Calculated properties

formula & case & method & remark & result \\
\hline
C at the Ru(0001)/TiN(111) coincidence interface with N-terminated TiN & one solute atom per 1.01 nm², matched at 16:13 surface cells, rotated by 13.9°, TiN strained by 0.3% and 0.3% & DFT (PBEsol) & the same calculation in r2SCAN missed its lab check; an idealized interface, with no sites tried inside the TiN & Rice-Wang change in the work of separation per solute atom (negative if embrittling) (solute on the Ru fracture surface) -1.17 eV \\
Co at the metal/ceramic-type coincidence boundary joining Rh(111) to the Si-terminated (111) face of 3C-SiC & one solute atom per 0.75 nm², matched at 4:3 surface cells, rotated by 30°, SiC strained by 0.7% and 0.7% & RPBE & the same calculation in r2SCAN missed its lab check; an idealized interface, with no sites tried inside the SiC; the conductor would break within itself first & Rice-Wang change in the work of separation per solute atom (negative if embrittling) (solute on the Rh fracture surface) -0.20 eV \\
B interstitial at the coincidence-lattice interface between NiAl(110) and Ru(0001) & one solute atom per 0.93 nm², matched at 8:15 surface cells, rotated by 30°, Ru strained by -0.2% and -2.2% & RPBE & the same calculation in r2SCAN missed its lab check; an idealized interface, with no sites tried inside the Ru; the conductor would break within itself first & Rice-Wang change in the work of separation per solute atom (negative if embrittling) (solute on the Ru fracture surface) 0.28 eV \\
C at the coincidence boundary between Cu (001) and TiN (001) & one solute atom per 0.83 nm², matched at 13:9 surface cells, rotated by 33.7°, TiN strained by 1.5% and 1.5% & DFT (r2SCAN) & this method missed its lab check; an idealized interface, with no sites tried inside the TiN & Rice-Wang change in the work of separation per solute atom (negative if embrittling) (solute on the Cu fracture surface) 0.28 eV; change in the work of separation per area (solute on the Cu fracture surface) 0.05 J/m² \\
P solute at the Σ13 (431)/[-111] symmetrical tilt grain boundary of bcc Mo & one solute atom per 1.01 nm² & DFT (PBEsol) & only its sign in r2SCAN was checked against measurements & Rice-Wang change in the work of separation per solute atom (negative if embrittling) (solute at its most stable site on either fracture surface) -1.13 eV \\
S substituting for Ti at the coincidence interface of C54 TiSi2(001) with Ti-terminated TiN(111) & one solute atom per 1.38 nm², matched at 7:19 surface cells, rotated by 4.2°, TiN strained by -3.1% and -3.6%, with a the shortest axis and c the longest & DFT (PBEsol) & the same calculation in r2SCAN missed its lab check; an idealized interface, with no sites tried inside the TiN; the host has moments that may be an artifact; the interface was relaxed in a higher electronic state; the conductor would break within itself first & Rice-Wang change in the work of separation per solute atom (negative if embrittling) (solute on the TiSi2 fracture surface) -1.33 eV \\
oxygen at the coincidence-lattice interface between Ru(0001) and the N-terminated (0001) face of WC-type TaN & one solute atom per 1.01 nm², matched at 16:13 surface cells, rotated by 13.9°, TaN strained by 2.2% and 2.2% & RPBE & the same calculation in r2SCAN missed its lab check; an idealized interface, with no sites tried inside the TaN; the fracture surfaces are metastable & Rice-Wang change in the work of separation per solute atom (negative if embrittling) (solute on the Ru fracture surface) -2.06 eV \\
interfacial S in the Ir(111)/bcc-Ta(110) coincidence-lattice supercell & one solute atom per 0.77 nm², matched at 6:5 surface cells, rotated by 19.5°, Ta strained by 0.8% and -1.3% & DFT (r2SCAN) & this method missed its lab check; an idealized interface, with no sites tried inside the Ta; the conductor would break within itself first & Rice-Wang change in the work of separation per solute atom (negative if embrittling) (solute on the Ta fracture surface) -4.67 eV; change in the work of separation per area (solute on the Ta fracture surface) -0.97 J/m² \\
Cl substituting for Mo at the coincidence interface of tetragonal MoSi2(110) with bcc Ta(110) & one solute atom per 1.06 nm², matched at 3:7 surface cells, rotated by 24.7°, Ta strained by 1.4% and -3.1% & DFT (r2SCAN) & this method missed its lab check; an idealized interface, with no sites tried inside the Ta; a lower, rearranged form isn't counted; the conductor would break within itself first & Rice-Wang change in the work of separation per solute atom (negative if embrittling) (solute on the MoSi2 fracture surface) -3.98 eV; change in the work of separation per area (solute on the MoSi2 fracture surface) -0.60 J/m² \\
Ir(H) Σ11 (113)/[1-10] symmetric tilt grain boundary, fcc Ir host with H at the boundary & one solute atom per 0.86 nm² & DFT (r2SCAN) & only its sign was checked against measurements & Rice-Wang change in the work of separation per solute atom (negative if embrittling) (solute at its most stable site on either fracture surface) -1.45 eV; change in the work of separation per area (solute at its most stable site on either fracture surface) -0.27 J/m² \\
(101) twin boundary of MnP-structure NiSi doped with C on an interstitial site & one solute atom per 1.01 nm² & DFT (PBEsol) & not checked against measurements; the fracture surfaces are metastable & Rice-Wang change in the work of separation per solute atom (negative if embrittling) (solute left where the cleavage finds it) -0.81 eV \\
WSi2 (C11b), (103)[010] symmetric tilt GB, Al on Si site & one solute atom per 1.00 nm² & DFT (r2SCAN) & not checked against measurements & Rice-Wang change in the work of separation per solute atom (negative if embrittling) (solute at its most stable site on either fracture surface) 0.46 eV; change in the work of separation per area (solute at its most stable site on either fracture surface) 0.07 J/m²; free-surface segregation energy from a substitutional site in bulk WSi2 (negative if bound) (solute at its most stable site on either fracture surface) 0.03 eV \\
hcp Ru (10-12)[1-210] symmetric tilt grain boundary containing Co & one solute atom per 0.69 nm² & RPBE & only its sign in r2SCAN was checked against measurements & Rice-Wang change in the work of separation per solute atom (negative if embrittling) (solute left where the cleavage finds it) 0.20 eV \\
S at the Σ5 (001) twist grain boundary in fcc Cu & one solute atom per 0.64 nm² & DFT (r2SCAN) & only its sign was checked against measurements & Rice-Wang change in the work of separation per solute atom (negative if embrittling) (solute at its most stable site on either fracture surface) -2.12 eV; change in the work of separation per area (solute at its most stable site on either fracture surface) -0.53 J/m² \\
interstitial H at the (101)[010] symmetric tilt grain boundary in θ-CuAl2 & one solute atom per 0.92 nm² & RPBE & not checked against measurements; a lower structure of the clean boundary exists & Rice-Wang change in the work of separation per solute atom (negative if embrittling) (solute at its most stable site on either fracture surface) -0.59 eV \\
interstitial H at the coincidence interface of tetragonal MoSi2(110) with TiN(001) & one solute atom per 1.06 nm², matched at 6:12 surface cells, rotated by 1.7°, TiN strained by 2.7% and -3.8% & DFT (r2SCAN) & this method missed its lab check; an idealized interface, with no sites tried inside the TiN & Rice-Wang change in the work of separation per solute atom (negative if embrittling) (solute on the TiN fracture surface) 0.03 eV; change in the work of separation per area (solute on the TiN fracture surface) 0.00 J/m² \\
P substituting for Co at the coincidence interface of Si-terminated CoSi2(111) with Ru(0001) & one solute atom per 0.86 nm², matched at 7:13 surface cells, rotated by 5.2°, Ru strained by 2% and 2% & DFT (r2SCAN) & this method missed its lab check; an idealized interface, with no sites tried inside the Ru; the conductor would break within itself first & Rice-Wang change in the work of separation per solute atom (negative if embrittling) (solute on the CoSi2 fracture surface) -1.10 eV; change in the work of separation per area (solute on the CoSi2 fracture surface) -0.21 J/m² \\
F segregant at the Ti-terminated Ir(111)/TiN(111) coincidence interface & one solute atom per 1.02 nm², matched at 16:13 surface cells, rotated by 13.9°, TiN strained by 0.8% and 0.8% & DFT (PBEsol) & the same calculation in r2SCAN missed its lab check; an idealized interface, with no sites tried inside the TiN; the conductor would break within itself first & Rice-Wang change in the work of separation per solute atom (negative if embrittling) (solute on the Ir fracture surface) -1.53 eV \\
Si substituting for Ni at the coincidence interface of NiAl(110) with Si-terminated 3C-SiC(111) & one solute atom per 1.16 nm², matched at 10:14 surface cells, rotated by 10.9°, SiC strained by 1.4% and -0.6% & DFT (PBEsol) & the same calculation in r2SCAN missed its lab check; an idealized interface, with no sites tried inside the SiC & Rice-Wang change in the work of separation per solute atom (negative if embrittling) (solute on the NiAl fracture surface) -0.40 eV \\
interstitial C at the coincidence interface of IrAl(110) with Ta-terminated WC-type TaN(0001) & one solute atom per 1.14 nm², matched at 9:16 surface cells, rotated by 5.9°, TaN strained by -0.4% and -4.2% & RPBE & the same calculation in r2SCAN missed its lab check; an idealized interface, with no sites tried inside the TaN; the conductor would break within itself first & Rice-Wang change in the work of separation per solute atom (negative if embrittling) (solute on the IrAl fracture surface) 0.67 eV \\
Σ3 (112)[1-10] symmetric tilt CSL boundary in CsCl-type RhAl with Rh substituted by P & one solute atom per 0.87 nm² & DFT (r2SCAN) & not checked against measurements & Rice-Wang change in the work of separation per solute atom (negative if embrittling) (solute at its most stable site on either fracture surface) -2.90 eV; change in the work of separation per area (solute at its most stable site on either fracture surface) -0.53 J/m²; free-surface segregation energy from a substitutional site in bulk RhAl (negative if bound) (solute at its most stable site on either fracture surface) -4.24 eV \\
C at the Ru(0001)/bilayer graphene coincidence interface & one solute atom per 0.82 nm², matched at 13:16 surface cells, rotated by 13.9°, graphene strained by -1% and -1% & r2SCAN+rVV10 & the same calculation in r2SCAN missed its lab check; an idealized interface, with no sites tried inside the graphene; may not be fully relaxed & Rice-Wang change in the work of separation per solute atom (negative if embrittling) (solute on the graphene fracture surface) 5.11 eV; change in the work of separation per area (solute on the graphene fracture surface) 1.00 J/m² \\
interstitial F at the Σ7 (321)[-111] symmetric tilt grain boundary in CsCl-type NiAl & one solute atom per 0.92 nm² & DFT (r2SCAN) & not checked against measurements & Rice-Wang change in the work of separation per solute atom (negative if embrittling) (solute at its most stable site on either fracture surface) -2.68 eV; change in the work of separation per area (solute at its most stable site on either fracture surface) -0.47 J/m²; free-surface segregation energy from an interstitial site in bulk NiAl (negative if bound) (solute at its most stable site on either fracture surface) -4.56 eV \\
interstitial C at the coincidence interface of C54 TiSi2(001) with Ru(0001) & one solute atom per 0.79 nm², matched at 1:3 surface cells, rotated by 29.9°, Ru strained by 2% and 1.4%, with a the shortest axis and c the longest & RPBE & the same calculation in r2SCAN missed its lab check; an idealized interface, with no sites tried inside the Ru; the conductor would break within itself first & Rice-Wang change in the work of separation per solute atom (negative if embrittling) (solute on the TiSi2 fracture surface) -1.56 eV \\
F in bcc W at the Σ = 3 symmetric tilt boundary, GB plane (112), rotation axis [1-10] & one solute atom per 0.74 nm² & DFT (r2SCAN) & only its sign was checked against measurements & Rice-Wang change in the work of separation per solute atom (negative if embrittling) (solute at its most stable site on either fracture surface) -6.03 eV; change in the work of separation per area (solute at its most stable site on either fracture surface) -1.31 J/m² \\
Al at the Mo(110)/TaN(0001) coincidence interface with Ta-terminated WC-type TaN & one solute atom per 1.05 nm², matched at 15:14 surface cells, rotated by 0.4°, TaN strained by 1.4% and -0.7% & DFT (PBEsol) & the same calculation in r2SCAN missed its lab check; an idealized interface, with no sites tried inside the TaN & Rice-Wang change in the work of separation per solute atom (negative if embrittling) (solute on the Mo fracture surface) -0.67 eV \\
Ni at the Σ5 symmetric tilt grain boundary on the (210) plane with [001] tilt axis in fcc Rh & one solute atom per 0.81 nm² & RPBE & only its sign in r2SCAN was checked against measurements & Rice-Wang change in the work of separation per solute atom (negative if embrittling) (solute at its most stable site on either fracture surface) -0.15 eV \\
interstitial N at the coincidence interface of B20 CoSi(001) with N-terminated TiN(111) & one solute atom per 1.15 nm², matched at 6:15 surface cells, rotated by 0°, TiN strained by 1.5% and -2.4% & DFT (PBEsol) & the same calculation in r2SCAN missed its lab check; an idealized interface, with no sites tried inside the TiN; the interface was relaxed in a higher electronic state & Rice-Wang change in the work of separation per solute atom (negative if embrittling) (solute on the CoSi fracture surface) -0.02 eV \\
interstitial F at the coincidence interface of Al3Sc(111) with Ti-terminated TiN(111) & one solute atom per 0.87 nm², matched at 1:4 surface cells, rotated by 0°, TiN strained by -3.4% and -3.4% & DFT (PBEsol) & the same calculation in r2SCAN missed its lab check; an idealized interface, with no sites tried inside the TiN; the conductor would break within itself first & Rice-Wang change in the work of separation per solute atom (negative if embrittling) (solute on the Al3Sc fracture surface) -1.92 eV \\
P in place of Al at the NiAl(110) / TaN(0001) (WC-type, Ta-terminated) coincidence interface & one solute atom per 1.51 nm², matched at 13:20 surface cells, rotated by 16.1°, TaN strained by 1.5% and -0.6% & DFT (PBEsol) & the same calculation in r2SCAN missed its lab check; an idealized interface, with no sites tried inside the TaN; the conductor would break within itself first & Rice-Wang change in the work of separation per solute atom (negative if embrittling) (solute on the TaN fracture surface) 0.81 eV \\
Ge at the Cu/β-Si3N4 coincidence phase boundary, (111) plane of Cu against (0001) plane of β-Si3N4 & one solute atom per 0.50 nm², matched at 9:1 surface cells, rotated by 0°, Si3N4 strained by -0.3% and -0.3% & DFT (PBEsol) & the same calculation in r2SCAN missed its lab check; an idealized interface, with no sites tried inside the Si3N4; the conductor would break within itself first; the fracture surfaces are metastable & Rice-Wang change in the work of separation per solute atom (negative if embrittling) (solute on the Cu fracture surface) -0.61 eV \\
Cl substituting for Al at the coincidence interface of RuAl(110) with Ti(0001) & one solute atom per 1.26 nm², matched at 10:18 surface cells, rotated by 5.3°, Ti strained by -2.2% and -4.2% & DFT (r2SCAN) & this method missed its lab check; an idealized interface, with no sites tried inside the Ti; the conductor would break within itself first & Rice-Wang change in the work of separation per solute atom (negative if embrittling) (solute on the RuAl fracture surface) -2.53 eV; change in the work of separation per area (solute on the RuAl fracture surface) -0.32 J/m² \\